Computed values

At the DFT-PBE level, ilmenite-type LiNbO<sub>3</sub> shows a formation energy of -2.55 eV per atom. As measured, LiNbO3 (hexagonal, R3c) has a formation enthalpy of -1365.2 kJ/mol (298 K).